First-principles data

- transition state of the gas-phase reaction HfCpCl3 + SiH(NH2)3 → HfHCpCl2 + SiCl(NH2)3, singlet path; second reactant: a molecular model of a hydride on nitride; surface modeled: silicon nitride: ωB97X-D3(BJ) (remark: another of the model's groups binds in the highest saddle, which may lie too low) Hf-Cl distance (breaking bond) 2.81 Å, Hf-Cl Mayer bond order (breaking bond) 0.29, Si-H distance (breaking bond) 2.05 Å, Si-H Mayer bond order (breaking bond) 0.23, Hf-H distance (forming bond) 1.89 Å, Hf-H Mayer bond order (forming bond) 0.69
- gaseous HfCl(NH2)2⁺, singlet, cation of: diamidochlorohafnium: ωB97X-D3(BJ) Hf-Cl distance 2.295 Å, Hf-N distance (center to ligand) 1.970 Å, Cl-Hf-N angle 116 degrees, N-Hf-N angle 112 degrees
- gas-phase reaction HfCp2Cl2 + SiH3NHSiH3 → Hf(N(SiH3)2)Cp2Cl + HCl, second reactant: a molecular model of an imide bridge; surface modeled: silicon nitride: ωB97X-D3(BJ) Hf-Cl distance (reacting bond in the first reactant) 2.41 Å, Hf-Cl Mayer bond order (reacting bond in the first reactant) 1.03, Hirshfeld charge on the Hf in the first reactant 0.51 e, H-N distance (reacting bond in the second reactant) 1.01 Å, H-N Mayer bond order (reacting bond in the second reactant) 0.91
- gaseous HfCl⁺, singlet, cation of: hafnium monochloride: ωB97X-D3(BJ) Hf-Cl distance 2.205 Å
- gaseous HfCl(NMe2)⁺, doublet, cation of: chloro(dimethylamido)hafnium: ωB97X-D3(BJ) Hf-Cl distance 2.263 Å, Hf-N distance 1.930 Å, Cl-Hf-N angle 110 degrees
- transition state of the gas-phase reaction HfCp2Cl2 + HOSiH2OSiH2OH → Hf(OSiH2OSiH2OH)Cp2Cl + HCl, singlet path; second reactant: a molecular model of a pair of neighbouring silanols; surface modeled: silica: ωB97X-D3(BJ) Hf-Cl distance (breaking bond) 3.31 Å, Hf-Cl Mayer bond order (breaking bond) 0.37, H-O distance (breaking bond) 1.04 Å, H-O Mayer bond order (breaking bond) 0.68, Hf-O distance (forming bond) 2.19 Å, Hf-O Mayer bond order (forming bond) 0.49
- transition state for the gas-phase reaction of HfCl4 with SiH3NHSiH3 to give Hf(N(SiH3)2)Cl3 and HCl, singlet path; second reactant: a molecular model of an imide bridge; surface modeled: silicon nitride: ωB97X-D3(BJ) (remark: another of the model's groups binds in the highest saddle, which may lie too low) Hf-Cl distance (breaking bond) 2.84 Å, Hf-Cl Mayer bond order (breaking bond) 0.35, H-N distance (breaking bond) 1.72 Å, H-N Mayer bond order (breaking bond) 0.10, Hf-N distance (forming bond) 2.11 Å, Hf-N Mayer bond order (forming bond) 0.78
- gaseous HfCl3Br, name: bromotrichlorohafnium: ωB97X-D3(BJ) Hf-Cl distance (center to ligand) 2.313 Å, Hf-Br distance 2.460 Å, Br-Hf-Cl angle 110 degrees, Cl-Hf-Cl angle 109 degrees
- transition state of the gas-phase reaction HfCl4 + cyclo[NHSiH2NHSiH2] → Hf(cyclo[NSiH2NHSiH2])Cl3 + HCl, singlet path; second reactant: a molecular model of a silazane ring of two Si; surface modeled: silicon nitride: ωB97X-D3(BJ) Hf-Cl distance (breaking bond) 2.88 Å, Hf-Cl Mayer bond order (breaking bond) 0.33, H-N distance (breaking bond) 1.68 Å, H-N Mayer bond order (breaking bond) 0.11, Hf-N distance (forming bond) 2.04 Å, Hf-N Mayer bond order (forming bond) 0.94
- the gas-phase ligand exchange HfCl4 + Si2H6 → HfHCl3 + SiH3SiH2Cl: ωB97X-D3(BJ) Hf-Cl distance (reacting bond in the first reactant) 2.31 Å, Hf-Cl Mayer bond order (reacting bond in the first reactant) 1.17, Hirshfeld charge on the Hf in the first reactant 0.66 e, Si-H distance (reacting bond in the second reactant) 1.49 Å, Si-H Mayer bond order (reacting bond in the second reactant) 0.95, Hirshfeld charge on the Si at the reaction site in the second reactant 0.2 e
- gas-phase reaction HfCpCl3 + cyclo[NHSiH2NHSiH2] → Hf(NHSiH2NHSiH2Cl)CpCl2, second reactant: a molecular model of a silazane ring of two Si; surface modeled: silicon nitride: ωB97X-D3(BJ) Hf-Cl distance (reacting bond in the first reactant) 2.35 Å, Hf-Cl Mayer bond order (reacting bond in the first reactant) 1.10, Hirshfeld charge on the Hf in the first reactant 0.56 e
- gaseous HfCl(NMe2)3, name: chlorotris(dimethylamido)hafnium: ωB97X-D3(BJ) Hf-Cl distance 2.407 Å, Hf-N distance (center to ligand) 2.020 Å, Cl-Hf-N angle 111 degrees, N-Hf-N angle 108 degrees
- the reactant complex of the gas-phase reaction HfCl4 + SiH(NH2)3 → HfHCl3 + SiCl(NH2)3, singlet; second reactant: a molecular model of a hydride on nitride; surface modeled: silicon nitride: ωB97X-D3(BJ) Hf-Cl distance (bond that the reaction breaks) 2.44 Å, Hf-Cl Mayer bond order (bond that the reaction breaks) 0.88, Si-H distance (bond that the reaction breaks) 1.48 Å, Si-H Mayer bond order (bond that the reaction breaks) 0.98, Hf-H distance (bond that the reaction forms) 4.16 Å, Hf-H Mayer bond order (bond that the reaction forms) 0.00
- transition state of the gas-phase reaction HfCpCl3 + Si(OCH3)(OSiH3)3 → Hf(CH3O)CpCl2 + SiCl(OSiH3)3, singlet path; second reactant: a molecular model of a methoxy group; surface modeled: silica: ωB97X-D3(BJ) (remark: another of the model's groups binds in the highest saddle, which may lie too low) Hf-Cl distance (breaking bond) 2.71 Å, Hf-Cl Mayer bond order (breaking bond) 0.46, Si-O distance (breaking bond) 1.74 Å, Si-O Mayer bond order (breaking bond) 0.83, Hf-O distance (forming bond) 2.21 Å, Hf-O Mayer bond order (forming bond) 0.44
- the gas-phase ligand exchange HfI4 + Al(CH3)2Cl → HfClI3 + Al(CH3)2I: ωB97X-D3(BJ) Hf-Cl distance (new bond in the first product) 2.31 Å, Hf-Cl Mayer bond order (new bond in the first product) 1.20, Hirshfeld charge on the Hf in the first product 0.45 e, Al-I distance (new bond in the second product) 2.47 Å, Al-I Mayer bond order (new bond in the second product) 1.13, Hirshfeld charge on the Al in the second product 0.53 e
- gas-phase HfCl4 + SiHCl3 silylation product complex before separation into Hf(SiCl3)Cl3 and HCl, spin-zero state: ωB97X-D3(BJ) Hf-Cl distance (bond that the reaction breaks) 2.80 Å, Hf-Cl Mayer bond order (bond that the reaction breaks) 0.32, H-Si distance (bond that the reaction breaks) 2.84 Å, H-Si Mayer bond order (bond that the reaction breaks) 0.00, Hf-Si distance (bond that the reaction forms) 2.68 Å, Hf-Si Mayer bond order (bond that the reaction forms) 0.70